DFT results

We ran PBEsol ΔSCF on r2SCAN geometries on a C_Si-P_Si pair in beta-Si3N4 (charge +1, atom: N with 1 P at 1.55 Å and 1 Si at 1.67 Å, 1.5 Å from the defect) (remark: such values missed their lab check) and found that its ΔEB(N 1s) relative to the same site in the perfect lattice is -0.65 eV and its ΔEB(N 1s) relative to the perfect-crystal N site average is -0.94 eV.
We ran HSE06 ΔSCF on r2SCAN+rVV10 geometries on an N atom (bonded to 2 C and Al, and to Si of the surface) of intact adsorbed Al(NMe2)3 on amorphous SiO2 with 4.1 OH per nm² (coverage 0.69 per nm²) (remark: not checked against measurements; one small patch, and a learned potential made the glass; the surface is metastable, as it has a lower form; at best metastable, as a reacted form is lower) and found that its shift in nitrogen 1s binding energy from that of N bonded to 2 C and Al in vapor-phase tris(dimethylamino)aluminum (TDMAA) is 0.93 eV.
We ran r2SCAN ΔSCF on r2SCAN+rVV10 geometries on an N atom (in C6H18N3Ti; bonded to 2 C and Ti, and to Mo of the surface) of the adsorbed product of the step Ti(NMe2)4 → Ti(NMe2)3* + NMe2* on Mo(110), with half a layer of O in threefold hollows (2×1) (coverage 0.89 per nm²) (remark: not checked against measurements; the product may have lower forms) and found that its ΔEB(N 1s) vs. gas-phase Ti[N(CH3)2]4 (N bonded to 2 C and Ti) after adding Φ of the adsorbate-free surface to the Fermi-referenced EB is 0.42 eV, its initial-state part of the N 1s shift (relative to N bonded to 2 C and Ti in gaseous Ti(NMe2)4, after adding the adsorbate-free surface's work function) is 2.56 eV and its final-state (screening) part of the N 1s shift (relative to N bonded to 2 C and Ti in gaseous Ti(NMe2)4, after adding the adsorbate-free surface's work function) is -2.14 eV.
We ran r2SCAN ΔSCF on r2SCAN+rVV10 geometries on an N atom (bonded to 2 C and Si, and to Zn of the surface; one of 2 alike) of intact adsorbed SiMe2(NMe2)2 on bare non-crystalline InGaZnO4 (adsorption density 0.86 nm⁻²) (remark: not checked against measurements; one small patch, and a learned potential made the glass) and found that its N 1s BE shift referenced to N attached to 2 C and one Si in BDMADMS vapor is 2.15 eV, its initial-state term of the nitrogen 1s core-level shift (CLS), taking nitrogen bonded to 2 C and Si in an isolated (CH₃)₂Si[N(CH₃)₂]₂ molecule as zero is 3.44 eV and its ΔE_final(N 1s) (screening part of the BE shift, vs N bonded to 2 C and Si in gas-phase SiMe2(NMe2)2) is -1.29 eV.
We ran HSE06 ΔSCF on r2SCAN+rVV10 geometries on an N atom (in C4H13N2OZr; bonded to 2 C and Zr) of the adsorbed product of the step O-Zr(NMe2)3* + H2O → O-Zr(NMe2)2(OH)* + HNMe2 (earlier: Zr(NMe2)4 binds at O-H and loses NMe2 as HNMe2) on hydroxylated monoclinic ZrO2(-111), with 4.5 bridging OH per nm² (coverage 0.75 per nm²) (remark: not checked against measurements; the product may have lower forms) and found that its N 1s core-level shift relative to N bonded to 2 C and Zr in gas-phase Zr(NMe2)4 is -0.48 eV.
When an N atom (in C2H6N; bonded to 2 C, and to Ru of the surface) of reacted Sn(NMe2)4 (split into C6H18N3Sn (on Ru) and C2H6N (on Ru)) on Ru(0001), with a quarter layer of O in hcp hollows (2×2) (coverage 0.99 per nm²) is calculated with PBEsol ΔSCF on r2SCAN+rVV10 geometries (remark: not checked against measurements; other products may be lower), the N 1s binding energy shift with respect to N bound to 2 C and one Sn in gas-phase TDMASn after adding the work function of the adsorbate-free surface is -0.66 eV.
We ran r2SCAN ΔSCF on C on O's site next to N on O's site in monoclinic HfO2 (P21/c) (charge +3, on the O site with 3 Hf at 2.04 to 2.14 Å, atom: N with 1 C at 1.18 Å and 3 Hf at 2.33 to 2.77 Å, part of the defect) (remark: such values missed their lab check) and found that its ΔEB(N 1s) relative to N_O (q = -1) is 4.93 eV, its N 1s initial-state CLS vs. N_O (q = -1) is 4.30 eV and its final-state component of the N 1s CLS (vs. N_O with q = -1) is 0.63 eV.
When an N atom (bonded to 3 Ga at 1.87 to 1.88 Å; 3.6 Å from the defect's centre; 0.8 Å into the Al0.25Ga0.75N from the interface at the N face (000-1) of Al0.25Ga0.75N) at a Si dangling bond (backed by three N) (charge 0; spin moment 1 μB; 1.0 Å into the amorphous Si3N4 from the interface at the N face (000-1) of Al0.25Ga0.75N) in a stack of Si3N4 on the polar faces of Al0.25Ga0.75N is calculated with PBEsol ΔSCF on HSE06 geometries (remark: atoms' shifts narrowly missed their lab check; one small model of the interface; the mean of any spin-split line), the N 1s BE shift vs. the same atom without the defect is 0.00 eV.
When an N atom (bonded to 2 C and Al, and to Ru of the surface; one of 2 alike) of intact adsorbed Al(NMe2)3 on bare RuAl(110) (coverage 1.00 per nm²) is calculated with RPBE ΔSCF on r2SCAN+rVV10 geometries (remark: not checked against measurements), the core-level N 1s binding-energy shift (relative to N bonded to 2 C and Al in gaseous Al(NMe2)3, after adding the adsorbate-free surface's work function) is -0.19 eV.
When an N atom (bonded to 2 C and Hf, and to Si of the surface; one of 2 alike) of intact adsorbed HfCp(NMe2)3 on clean Si(100)-p(2×2) with buckled dimers (adsorption density 0.85 nm⁻²) is calculated with r2SCAN ΔSCF on r2SCAN+rVV10 geometries (remark: not checked against measurements; partly dissociated, with a bond stretched by over 18%), the N 1s core-level shift relative to N bonded to 2 C and one Hf in gas-phase CpHf(NMe2)3 is 1.87 eV, the initial-state shift ΔE_init(N 1s) relative to N bonded to 2 C and Hf in a free CpHf(NMe2)3 molecule is 3.53 eV and the electronic relaxation component of the N 1s core-electron binding energy (CEBE) shift from N coordinated by 2 C and one Hf in gas-phase (C5H5)Hf[N(CH3)2]3 is -1.66 eV.
When a N_O-H_i pair in cubic Y2O3 (charge 0, atom: N with 1 H at 1.03 Å, 4 Y at 2.31 to 2.39 Å and 1 O at 2.96 Å, part of the defect) is calculated with PBEsol ΔSCF on r2SCAN geometries (remark: such values missed their lab check), the ΔEB(N 1s) relative to N_O (q = -1) is 1.92 eV.
When an N atom (in C2H6N; bonded to 2 C, and to Ti of the surface) of the adsorbed product of the step Hf(NMe2)4 → Hf(NMe2)3* + NMe2* on clean TiN(100) surface (adsorption density 0.86 nm⁻²) is calculated with RPBE ΔSCF on r2SCAN+rVV10 geometries (remark: not checked against measurements; the program warned about the relaxation's electronic state; the product may have lower forms; the hole is probably overscreened in this small cell), the chemical shift of the nitrogen 1s binding energy relative to N with 2 C and one Hf as neighbours in TDMAH vapour, with the surface's pre-adsorption work function added is -2.32 eV.
When an N atom (bonded to 1 H at 1.01 Å and 2 Si at 1.71 to 1.73 Å; 4.8 Å into the amorphous Si3N4 from the interface at the N face (000-1) of GaN) in a stack of Si3N4 on the polar faces of GaN is calculated with r2SCAN ΔSCF on HSE06 geometries (remark: atoms' shifts narrowly missed their lab check; one small model of the interface; includes this model's interface dipole), the N 1s BE shift (reference: mean peak position inside the GaN) is 0.90 eV.
We ran HSE06 ΔSCF on r2SCAN geometries on a vacancy of O in Si2N2O (Cmc21) (charge -2, atom: N with 3 Si at 1.67 to 1.77 Å, 2.8 Å from the defect) (remark: such values missed their lab check) and found that its ΔEB(N 1s) relative to the perfect crystal is -2.68 eV.
When an N atom (bonded to 2 H and C, and to Si of the surface) of intact adsorbed MeNH2 on clean CoSi2(111) with the surface stacking sequence Si/Co/Si (adsorption density 0.91 nm⁻²) is calculated with RPBE ΔSCF on r2SCAN+rVV10 geometries (remark: not checked against measurements), the core-level N 1s binding-energy shift (relative to N bonded to 2 H and C in gaseous MeNH2, after adding the adsorbate-free surface's work function) is 0.91 eV.
When an N atom (bonded to 3 C, and to Rh of the surface) of intact adsorbed NMe3 on bare Rh(111) surface (adsorption density 1.01 nm⁻²) is calculated with r2SCAN ΔSCF on r2SCAN+rVV10 geometries (remark: not checked against measurements), the core-level N 1s binding-energy shift (relative to N bonded to 3 C in gaseous NMe3, after adding the adsorbate-free surface's work function) is 0.49 eV, the initial-state part of the N 1s shift (relative to N bonded to 3 C in gaseous NMe3, after adding the adsorbate-free surface's work function) is 3.33 eV and the final-state (screening) part of the N 1s shift (relative to N bonded to 3 C in gaseous NMe3, after adding the adsorbate-free surface's work function) is -2.84 eV.